{"formula": "amorphous Ta48Ti12N40", "case": "melt-quenched", "xc": "GGA-PBEsol", "remark": "one sample is partly crystalline; a learned potential made the glass", "typical dNN(Ti–Ti) [Å]": 2.91, "characteristic distance from Ti to its nearest N neighbour [Å]": 2.02, "characteristic distance from Ti to its nearest Ta neighbour [Å]": 2.81, "typical dNN(N–N) [Å]": 2.71, "characteristic distance from N to its nearest Ta neighbour [Å]": 2.07, "typical dNN(Ta–Ta) [Å]": 2.79}